With SCAN, we obtain for a 2D sheet of InSb<sub>3</sub>Se<sub>4</sub>TeS (remark: doubtful: it includes the strain energy of another functional's geometry) a mixing energy relative to isostructural InSb<sub>3</sub>Se<sub>4</sub>Te<sub>2</sub> and InSb<sub>3</sub>Se<sub>4</sub>S<sub>2</sub> sheets of 22.89 meV atom⁻¹.